DFT results

Compound, Symmetry, Case, Theory, Remark, Result
W2AlGe3 (tungsten aluminum germanide), Amm2, -, r²SCAN+SOC, -, energy of formation 0.05 eV per atom
SnPtO4 (tin platinum oxide), C2/m, "two-dimensional (2D) nanosheet, 1L", rVV10, -, cleavage energy 0.52 J/m²
YLuInSc3Pd6, Imm2, -, r²SCAN+D3(BJ)-ATM, -, volume 18.5 Å³ per atom
TiRu3RhAl3 intermetallic, P4mm, "(110) surface, 6.4 Å thin film", SevenNet-0 (machine-learned potential), -, surface energy 2.06 J/m²
two-layer pseudowollastonite (CaSiO3), C2/c, "Cr substituting for Si (site 2 of 2), 1 in 6", PBEsol, -, net spin moment of the cell 2 μB
Cs3Rb2AuBi2 intermetallic, R-3m, "(10-10) surface, 9.1 Å thin film", r2SCAN, -, work function 2.00 eV
Mg2NiBr6 (magnesium nickel bromide), C2/m, "two-dimensional (2D) nanosheet, 2-layer slab", r²SCAN+rVV10, -, hole mass (harmonic mean over directions) 0.813 m_e; largest spin moment on one atom 1.552 μB
D022 TiAl3, I4/mmm, "Sn substituting for Ti, 1 in 9", r2SCAN, -, density of states within about 0.4 eV of the Fermi level 0.396 states/eV per atom
Pt5Pd3, P4/mmm, -, PBEsol, -, lowest optical phonon at the zone centre (negative if imaginary) 43.13 cm⁻¹
EuPd3 intermetallic, -, "(111) surface slab, t ≈ 7 Å, outermost Eu atoms replaced with Y", HSE06, -, work function 4.04 eV
HfVSe3Te, Cm, "two-dimensional (2D) nanosheet, 1L", PBEsol, -, density of states within about 0.2 eV of the Fermi level 0.531 states/eV per atom; spin polarisation near the Fermi level 74.99 %; largest spin moment on one atom 1.723 μB
W6CoNi3Al6 intermetallic, P-6, -, SOGGA, -, density of states within about 0.4 eV of the Fermi level 0.815 states/eV per atom
Sr3Ir2Ga4 intermetallic, C2/m, -, SG4, -, density of states within about 0.4 eV of the Fermi level 0.606 states/eV per atom
Ta2AuAl intermetallic, P4mm, "(110) surface, 4.0 Å thin film", HSEsol, doubtful: it includes the strain energy of another functional's geometry, surface energy 2.18 J/m²
ZrTaSi (zirconium tantalum silicide), -, "(001) surface slab, about 7 Å thick, orientation given in the ordered crystal's axes, with hafnium in place of the outermost zirconium", PBEsol, -, density of states within about 0.2 eV of the Fermi level 0.587 states/eV per atom
Al3B3As4Sb2, P3m1, "sulfur-on-arsenic substitution (site 2 of 4), 1 out of 12", r2SCAN, -, calculated gap between filled and empty levels 0.000 eV